Calculated properties

N2 adsorbed on Mo(110) precovered with 16.9 Si per nm², 1.12 nm² cell; rev-vdW-DF2 (remark: this method missed its lab check on clean surfaces; it binds differently on the clean surface); change in adsorbate binding energy from the clean surface (positive = weakened, negative = strengthened): 1.48 eV